DFT results

orthorhombic NdCoO3 in Pnma; r2SCAN+U; highest polar longitudinal optical phonon frequency 674 cm^-1
Ge3Sb4O12 in I-43d; DFT-r2SCAN; highest polar longitudinal optical phonon frequency 856 cm^-1
Ca2PN3 in Cmce, #64; DFT-r2SCAN; highest polar longitudinal optical phonon frequency 1111 cm^-1
Sc2Ti4O9 in Cc; r2SCAN+U and HSE06; highest polar longitudinal optical phonon frequency 735 cm^-1
NiTi3Sn2(PO4)6 in R3, #146; r2SCAN+U and HSE06; highest polar longitudinal optical phonon frequency 1258 cm^-1
Li3Al(BO3)2 in P-1, #2; DFT-r2SCAN; highest polar longitudinal optical phonon frequency 1491 cm^-1
SnGe2O4 in P42/mbc, #135; DFT-r2SCAN; highest polar longitudinal optical phonon frequency 628 cm^-1
InAlN2 in Pmc21, #26; DFT-r2SCAN; highest polar longitudinal optical phonon frequency 804 cm^-1
Y3ScO6 in Cmc21, #36; DFT-r2SCAN; highest polar longitudinal optical phonon frequency 693 cm^-1
CsBr3 in Pnma; r2SCAN and r2SCAN+rVV10; highest polar longitudinal optical phonon frequency 230 cm^-1
gallium arsenate in C2221, #20; DFT-r2SCAN; highest polar longitudinal optical phonon frequency 967 cm^-1
Zn3In2O6 in R3m, #160; DFT-r2SCAN; highest polar longitudinal optical phonon frequency 742 cm^-1